{"compound": "TiZr2HfO8", "space_group": "C222, no. 21", "system": "+0.8% uniaxial strain along [001]", "method": "PET-OMat-S (machine-learned potential)", "strain-induced change in total energy [meV per atom]": 0.382, "uniaxial tensile stress (negative in compression) [GPa]": 1.086}
{"compound": "In7PAs3Sb3", "space_group": "Imm2, no. 44", "system": "-3% biaxial strain in the (001) plane, other dimensions held", "method": "DFT-PBE", "strain-induced change in total energy [meV per atom]": 19.06, "average in-plane normal stress (+ tensile, − compressive) [GPa]": -3.395}
{"compound": "Al3PAs2", "space_group": "I-4m2", "system": "-2.25% uniaxial strain along [100], other dimensions held", "method": "GFN1-xTB (tight binding)", "strain-induced change in total energy [meV per atom]": 4.213, "uniaxial tensile stress (negative in compression) [GPa]": -2.854}
{"compound": "BST 50/50 (BaSrTi2O6)", "space_group": "Amm2, no. 38", "system": "-1.5% uniaxial strain along [001]", "method": "PET-OMAD-S+D3(BJ) (machine-learned potential)", "remark": "doubtful", "strain-induced change in total energy [meV per atom]": 2.023, "uniaxial tensile stress (negative in compression) [GPa]": -3.954}
{"compound": "cinnabar-type cadmium(II) telluride", "system": "+1.5% biaxial strain in the (0001) plane, other dimensions held", "method": "Stillinger-Weber (force field)", "strain-induced change in total energy [meV per atom]": 2.541, "average in-plane normal stress (+ tensile, − compressive) [GPa]": 0.816}
{"compound": "CuGdLaO4", "space_group": "I4mm, no. 107", "system": "-1.5% biaxial strain in the (001) plane", "method": "MACE-MPA-0 (machine-learned potential)", "strain-induced change in total energy [meV per atom]": 6.469, "average in-plane normal stress (+ tensile, − compressive) [GPa]": -5.110}
{"compound": "Sn3SiGe2", "space_group": "Imm2, no. 44", "system": "+2% biaxial strain in the (001) plane", "method": "DFT-r2SCAN", "strain-induced change in total energy [meV per atom]": 6.489, "average in-plane normal stress (+ tensile, − compressive) [GPa]": 1.802}
{"compound": "rock-salt caesium bromide", "system": "-1.5% biaxial strain in the (001) plane", "method": "PBEsol+D3(BJ)", "strain-induced change in total energy [meV per atom]": 3.019, "average in-plane normal stress (+ tensile, − compressive) [GPa]": -0.798}
{"compound": "SnGa2Cd3O8", "space_group": "Cm, no. 8", "system": "+2.4% biaxial strain in the (001) plane, other dimensions held", "method": "DFT (LDA)", "strain-induced change in total energy [meV per atom]": 15.05, "average in-plane normal stress (+ tensile, − compressive) [GPa]": 7.962}
{"compound": "AlInYN3", "space_group": "P2_1, no. 4", "system": "+2.4% shear strain between [100] and [010]", "method": "DFT-PBEsol", "strain-induced change in total energy [meV per atom]": 1.712, "stress in shear [GPa]": 1.616}
{"compound": "ScGaIn2N4", "space_group": "I-4, no. 82", "system": "+0.8% biaxial strain in the (100) plane", "method": "DFT-PBEsol", "strain-induced change in total energy [meV per atom]": 0.742, "average in-plane normal stress (+ tensile, − compressive) [GPa]": 1.117}
{"compound": "high quartz (silicon(IV) oxide)", "system": "+2% biaxial strain in the (10-10) plane", "method": "MACE-MPA-0 (machine-learned potential)", "strain-induced change in total energy [meV per atom]": 7.476, "average in-plane normal stress (+ tensile, − compressive) [GPa]": 4.265}